Computed values

When rhombohedral Ba₃V₂S₈ (R3̄m, rhombohedral) is calculated with r²SCAN+rVV10 shifted to the HSE06 gap, the calculated blueshift of the absorption onset from the bandgap is 0.25 eV, the direct-transition absorption onset at α = 10 × 10⁴ cm⁻¹ is 2.43 eV, the direct optical absorption coefficient α at λ = 589 nm is 0.00 per μm and the ideal solar cell efficiency for a 0.5 μm thick absorber with direct absorption only is 13.1 %.